Al(NMe2)3 adsorbed on amorphous HfO2 with 6.7 OH per nm² (not dissociated, surface concentration 0.84E14 cm-2) was studied in r2SCAN+rVV10 (remark: one small patch, and a learned potential made the glass; at best metastable, as a reacted form is lower in r2SCAN+rVV10), where its adsorption-induced deformation energy of the surface equals 1.36 eV, its molecular deformation energy on adsorption equals 1.58 eV, its adsorbate-surface interaction energy E_int at the adsorbed geometry equals -5.47 eV and its E_ads,nl (nonlocal dispersion part of the adsorption energy) equals -0.79 eV.
Within transition-state theory on rev-vdW-DF2//r2SCAN+rVV10 (no better than guessing on published processes), the initial uptake of HfCl4 after the inhibitor 1,3-dimethylimidazol-2-ylidene (100 Pa; a layer with a one-molecule gap in each cell wherever it stays, which leaves SiO2 with none) on pristine Cu(111) compared to a-SiO2 with a surface OH density of 4.1 per nm² (p_precursor = 10 Pa) (remark: this method missed its lab check on sticking probabilities; first steps on ideal surfaces, not a film's selectivity; one patch of a glass that a learned potential made; the limits are for a further step that takes 1 s or no time; the slab has a lower form; this approach missed its lab check on selectivity; uptake on Cu(111) is rough; uptake on SiO2 may be too high) is found to have a lower limit of log10 of the uptake-rate ratio Cu(111)/SiO2 at 150 °C of -8.5, a lower limit of log10 of the uptake-rate ratio Cu(111)/SiO2 at 250 °C of -9.5, a lower limit of log10 of the uptake-rate ratio Cu(111)/SiO2 at 350 °C of -9.9, an upper limit of log10(R_Cu(111)/R_SiO2) for uptake at 150 °C of -0.9, an upper limit of log10(R_Cu(111)/R_SiO2) for uptake at 250 °C of -1.1 and an upper limit of log10(R_Cu(111)/R_SiO2) for uptake at 350 °C of -0.8.